Simulation summary

Task: estimate the revPBE result for Sc$_{2}$AlN$_{3}$ [I4/mmm].
Answer: hole effective mass m$_{h}$* harmonically averaged over directions 0.343 m_e

Task: estimate the GLLB-SC result for α-beryllium sulfate (ε$_{biax}$ = +2.4% in the (001) plane) (remark: doubtful).
Answer: hole effective mass m$_{h}$* harmonically averaged over directions 7.617 m_e